Simulation summary

- ScIr(BO3)2 [R-3], (10-14) surface: DFT (r2SCAN) ionization potential 5.53 eV